transition-state theory on rev-vdW-DF2//r2SCAN+rVV10 gives pentakis(dimethylamido)tantalum adsorbed on methylated amorphous SiO$_{2}$ as a model for SiOCH, with 2.8 Si–CH$_{3}$ nm⁻² and 1.4 OH nm⁻² (1.45 nm² cell, gas at 10 Pa) (remark: not checked against measurements; one patch of a glass that a learned potential made; the slab may have a lower form) a lg θ$_{eq}$ for molecular adsorption at 250 °C, with no reactions considered of -8.3.